DFT results

Task: estimate the PBEsol result for γ-TiAl [P4/mmm] (at 8 GPa).
Answer: volume 14.9 Å³/atom